DFT results

[r2SCAN] Ba2Pd (P42/mnm), (1 1 0)-oriented surface: work function = 2.43 eV
[HSE06] AuFeO2 (R-3m), temperature: 300 (remark: without scattering by spins, k-mesh untested): lattice thermal conductivity in its best direction at 300 K by the Boltzmann equation in HSE06 = 30.30 W/(m K), mean lattice thermal conductivity with one isotope of each element at 300 K by the Boltzmann equation in HSE06 = 19.99 W/(m K), lattice thermal conductivity along a at 300 K by the Boltzmann equation in HSE06 = 14.79 W/(m K), lattice thermal conductivity along b at 300 K by the Boltzmann equation in HSE06 = 14.79 W/(m K), lattice thermal conductivity along c at 300 K by the Boltzmann equation in HSE06 = 30.30 W/(m K)